formula & space group & case & method & remark & result \\
\hline
diamond cubic Si & Fd-3m & Zn on Si's site next to interstitial Li, charge 0, spin 1/2, about C1 symmetry, nucleus: Si with 4 Si at 2.36 to 2.37 Å, 7.69 Å from the atom with the most spin & r2SCAN on HSE06 geometries & probably depends on the cell's size & Voronoi atomic spin population ρ 0.021 electrons \\
hafnon (hafnium orthosilicate) & - & hafnium-site lanthanum neighboring hafnium-site lanthanum, charge -1, spin 1/2, about C2h symmetry, nucleus: Si with 4 O at 1.60 to 1.61 Å, 1.61 Å from the atom with the most spin, mean of 2 alike & PBEsol on HSE06 geometries & - & Voronoi atomic spin population ρ -0.004 electrons \\
monoclinic hafnium dioxide & P2$_1$/c & interstitial copper neighboring oxygen-site carbon, charge 0, spin 1/2, on the O site with 4 Hf at a mean 2.20 Å, about C1 symmetry, nucleus: Hf with 6 O at 2.04 to 2.31 Å and 1 C at 2.21 Å, 2.21 Å from the atom with the most spin & HSE & - & Voronoi atomic spin population ρ 0.009 electrons; d contribution to the site's PAW-sphere spin magnetisation 0.002 electrons \\
zinc blende gallium(III) phosphide & - & phosphorus vacancy neighboring gallium-site zinc, charge +1, spin 1/2, about C3v symmetry, nucleus: P with 4 Ga at 2.32 to 2.39 Å, 2.32 Å from the atom with the most spin, mean of 3 alike & DD-PBE0 on HSE06 geometries & this charge is never the stable one & Voronoi atomic spin population ρ 0.024 electrons \\
4H-silicon carbide & - & silicon-site titanium neighboring carbon-site chlorine, 4H polytype, charge +1, spin 1, on the quasi-cubic site of C and the quasi-cubic site of Si, about Cs symmetry, nucleus: Si with 3 C at 1.83 to 1.84 Å and 2 Si at 2.61 to 2.62 Å, 4.14 Å from the atom with the most spin & PBEsol on HSE06 geometries & the ground state is unsure & Voronoi atomic spin population ρ 0.291 electrons \\
zinc blende Si$_{0.5}$Ge$_{0.5}$ & - & silicon-site yttrium, an ordered alloy, charge 0, spin 1/2, about Cs symmetry, nucleus: Ge with 4 Si at 2.39 to 2.42 Å, 3.19 Å from the atom with the most spin, mean of 2 alike & r2SCAN on HSE06 geometries & sensitive to the k-mesh & Voronoi atomic spin population ρ 0.017 electrons \\
rutile stannic oxide & - & oxygen-site sulfur, charge +1, spin 1/2, about C2v symmetry, nucleus: Sn with 6 O at 2.06 to 2.10 Å, 3.75 Å from the atom with the most spin, mean of 2 alike & r2SCAN on HSE06 geometries & this charge is never the stable one & Voronoi atomic spin population ρ -0.001 electrons \\
wurtzite gallium(III) nitride & - & gallium-site manganese neighboring gallium-site aluminum, charge 0, spin 2, about Cs symmetry, nucleus: Mn with 4 N at 1.95 to 2.02 Å, part of the defect and with the most spin & r2SCAN on HSE06 geometries & - & Voronoi atomic spin population ρ 3.724 electrons \\
zinc-blende InP & F-43m & C on P's site next to C on P's site, charge +1, spin 1/2, about Cs symmetry, nucleus: In with 1 C at 2.35 Å, 2 P at 2.61 Å and 1 In at 3.08 Å, 3.75 Å from the atom with the most spin & PBEsol on HSE06 geometries & this charge is never the stable one & Voronoi atomic spin population ρ 0.086 electrons \\
wurtzite zinc(II) oxide & P6$_3$mc & zinc-site palladium, charge -1, spin 1/2, about Cs symmetry, nucleus: Pd with 3 O at 2.10 to 2.31 Å, part of the defect and with the most spin & HSE & - & Voronoi atomic spin population ρ 0.767 electrons; PAW-sphere s spin population of the atom 0.011 electrons; local p-channel spin population (PAW-sphere projection) 0.005 electrons; d contribution to the site's PAW-sphere spin magnetisation 0.678 electrons \\
α-quartz silicon dioxide & P3$_2$21 & silicon-site rhenium, charge +1, spin 1, about C2 symmetry, nucleus: Si with 4 O at 1.59 to 1.66 Å, 3.24 Å from the atom with the most spin, mean of 2 alike & DD-PBE0 on HSE06 geometries & - & Voronoi atomic spin population ρ 0.007 electrons \\
m-zirconium oxide & - & zirconium-site yttrium neighboring oxygen-site fluorine, charge -1, spin 1/2, on the O site with 3 Zr at a mean 2.09 Å, about C1 symmetry, nucleus: Zr with 7 O at 2.05 to 2.29 Å, 5.71 Å from the atom with the most spin & HSE & - & Voronoi atomic spin population ρ 0.009 electrons; PAW-sphere s spin population of the atom 0.002 electrons; d contribution to the site's PAW-sphere spin magnetisation 0.007 electrons \\